Simulation summary

PET-MAD-S 1.6+D3(BJ) (machine-learned potential) predicts that PtCsFrH2 (space group I4mm) has an E − E(P4/mmm ordering) of -5.926 meV per atom.